Simulation summary

| Formula | Symmetry | System | Functional | Remark | Result |
|---|---|---|---|---|---|
| MoVB | Cmcm, no. 63 | fixed TaMoB cell | DFT-PBEsol | - | computed band-gap energy 0.00 eV |
| CuAu-type In$_{0.5}$Ga$_{0.5}$P | - | under biaxial strain of +2.4% in the (001) plane, other dimensions fixed | DFT-PBEsol | doubtful | static relative permittivity 15.6 |